DFT results

We ran PBE on Al2Ga2AsSb3 on Ga3InP2As2 (ε = +1%) with cation-first stacking (remark: positive if it keeps its carrier in the second material) and found that its offset between the valence band maxima is -0.661 eV and its ΔEc is -0.0643 eV.